{"formula": "tetragonal CdFeO₂ (cadmium iron oxide)", "sg": "I4₁22, #98", "xc": "LDA", "total magnetic moment per atom [μB per atom]": 0.75}
{"formula": "monoclinic Hf₃ZrSe₈ (hafnium zirconium selenide)", "sg": "C2/m, #12", "case": "nanosheet, 2-layer slab", "xc": "r2SCAN+D3(BJ)", "computed band gap [eV]": 0.84}
{"formula": "monoclinic VTaTe₄ (vanadium tantalum telluride)", "sg": "P2/m, #10", "case": "nanosheet, 2-layer slab", "xc": "MS2", "total magnetic moment per atom [μB per atom]": 0.28}
{"formula": "Co-Fe compound CoFe", "case": "film, in (010) orientation,, ~10 Å thick ({110} of the parent cubic lattice), outermost Fe replaced by Ru", "xc": "optB88-vdW", "density of states within about 0.2 eV of the Fermi energy [states/eV per atom]": 1.328, "degree of spin polarisation around E_F [%]": -36.60, "maximum local spin moment [μB]": 2.521}
{"formula": "orthorhombic NaLaZr₂O₆ (sodium lanthanum zirconium oxide)", "sg": "Imm2, #44", "xc": "PBE", "remark": "doubtful: it includes the strain energy of another functional's geometry", "heat of formation [eV atom⁻¹]": -3.19}
{"formula": "WSSe", "sg": "R3m", "xc": "PBE+D3(BJ)", "volume per atom [Å³/atom]": 18.5}
{"formula": "Hf₂Se₃S", "case": "nanosheet", "xc": "WC", "remark": "doubtful: it includes the strain energy of another functional's geometry", "mixing energy relative to isostructural HfSe₂ and HfS₂ sheets [meV/atom]": 1.419}
{"formula": "TiRuO4", "sg": "Cmmm", "case": "(010) surface, 6.7 Å film", "xc": "PBE", "density of states within about 0.2 eV of the Fermi energy [states/eV per atom]": 0.478, "degree of spin polarisation around E_F [%]": -36.37, "maximum local spin moment [μB]": 0.882}
{"formula": "trigonal Zn₂SSe", "sg": "P3m1, #156", "case": "neutral F interstitial, in-plane strain: +3% biaxial, plane: (0001), cell size: 36 atoms, μ_i = μ_i(pure element)", "xc": "PBEsol", "ΔE_f [eV]": -1.21}
{"formula": "triclinic Ga-Al-Bi compound GaAlBi₂", "sg": "P1, #1", "case": "Bi-site As (site 6 of 6), substitution level 1/12", "xc": "PBE", "substitutional energy [eV]": -0.68}
{"formula": "θ-Al2O3", "sg": "C2/m", "case": "(100) surface, 5.8 Å film", "xc": "HSE06@PBE", "valence band maximum below the vacuum level [eV]": 8.37}
{"formula": "LiBC5", "sg": "Amm2", "xc": "PET-MAD-S 1.6 (machine-learned potential)", "incompressibility [GPa]": 135}
{"formula": "rhombohedral K₂TaNbO₆ (potassium tantalum niobium oxide)", "sg": "R3m, #160", "case": "Nb-site Ti, substitution level 1/4", "expt.": "undoped KTa0.5Nb0.5O3 (alloy): band gap = 3.6 eV", "xc": "r2SCAN+rVV10", "computed max. energy gap near E_F [eV]": 2.470, "computed ε(lowest unoccupied) − ε(highest occupied) [eV]": 0.000}
{"formula": "tetragonal LaCoSi (lanthanum cobalt silicide)", "sg": "P4/nmm, #129", "case": "(100) facet, 4.0 Å thick layer", "xc": "PBEsol", "mean nearest-neighbor separation [angstrom]": 2.274, "geometric slab thickness excluding atomic radii [angstrom]": 2.117, "shortest interatomic distance [angstrom]": 2.226}
{"formula": "rhombohedral GeSi₃", "sg": "R3m, #160", "xc": "PBE", "remark": "doubtful: it includes the strain energy of another functional's geometry", "heat of formation [eV atom⁻¹]": 0.03}
{"formula": "YAl2N3", "sg": "Cmc21", "case": "(110) surface, 10.0 Å film", "xc": "HSE06@PBE", "conduction band minimum below the vacuum level [eV]": 1.49}